Calculated properties

- Mo₄IrRhCo₂ (space group P4/mmm), superlattice period 1 + 1: DFT (LDA) average DOS within approximately ±0.4 eV of the Fermi level 0.730 states/eV per atom